{"compound": "cubic Cs3Sr", "space_group": "Pm-3m, cubic", "method": "MACE-MPA-0 (machine-learned potential)", "G_VRH [GPa]": 1.75, "E_VRH [GPa]": 4.46, "elastic modulus C11 [GPa]": 4.72, "elastic modulus C12 [GPa]": 2.58, "elastic modulus C44 [GPa]": 2.44, "ν (Hill average)": 0.274}
{"compound": "tetragonal CoCuAl2", "space_group": "P4/mmm, tetragonal", "method": "MACE-MPA-0 (machine-learned potential)", "elastic modulus C44 [GPa]": 101.4, "ν (Hill average)": 0.303, "isotropic aggregate VP [km/s]": 6.489, "isotropic aggregate VS [km/s]": 3.448, "Debye temperature from elastic constants [K]": 497.3}
{"compound": "monoclinic WCS", "space_group": "C2/m, monoclinic", "method": "PET-MAD-S 1.6 (machine-learned potential)", "atomic volume [Å3/atom]": 12}
{"compound": "monoclinic CoNi2B3", "space_group": "C2/m, monoclinic", "method": "BLYP", "average DOS within approximately ±0.4 eV of the Fermi level [states/eV per atom]": 0.410, "energy difference ΔE with respect to the Amm2 ordered configuration [meV/atom]": -1.909}